CaCuScTe2Se (space group Cmcm, no. 63) was studied in r2SCAN + spin-orbit coupling (remark: The undoped crystal's own electrons and holes change the coefficient by 10 μV/K or more up to 10¹⁸ per cm³ at 600 K and up to 10¹⁹ at 900 K, and the second set's often at heavier doping and lower temperature too. Those values hang on the gap, and on giving electrons and holes the same relaxation time. r2SCAN usually makes a gap too narrow. HSE06 gives these bands a gap of 0.84 eV), where its undoped Seebeck coefficient α at 300 K (scattering rate ∝ DOS) equals 422 uV/K, its undoped Seebeck coefficient α at 600 K (scattering rate ∝ DOS) equals 168 uV/K and its undoped Seebeck coefficient α at 900 K (scattering rate ∝ DOS) equals 96 uV/K. Electrons in the conduction band of LaAsTe (space group Pnma, no. 62) was studied in HSE06 + spin-orbit coupling, where its thermopower S with 1e+18 carriers/cm³ at 600 K equals -232 uV/K, its thermopower S with 1e+19 carriers/cm³ at 600 K equals -274 uV/K, its thermopower S with 1e+20 carriers/cm³ at 600 K equals -138 uV/K and its thermopower S with 1e+21 carriers/cm³ at 600 K equals -56 uV/K.